Task: estimate the DFT-r2SCAN result for GaIrV₂ [Immm].
Answer: L* (CIELAB colour) 79, CIE a* 1, CIE 1976 b* coordinate 1 and chroma in the CIE L*a*b* colour space 1

Task: estimate the r2SCAN+rVV10 result for Bi₅SnSr₈ [I4̄].
Answer: relative change in magnetic moment per unit volumetric strain, (dM/M)/(dV/V) 1.39 and bulk modulus under hydrostatic loading 31.0 GPa

Task: estimate the DFT-r2SCAN result for BiCoLa₄ [C2/m].
Answer: mean net atomic charge of La from Bader analysis 0.79 e, mean net atomic charge of Co from Bader analysis -1.45 e and mean net atomic charge of Bi from Bader analysis -1.72 e

Q: What does DFT-r2SCAN give for Ru3Al2B2 [Cmmm]?
A: The mean net atomic charge of Ru from Bader analysis is -1.23 e, the mean net atomic charge of Al from Bader analysis is 2.13 e and the mean net atomic charge of B from Bader analysis is -0.28 e.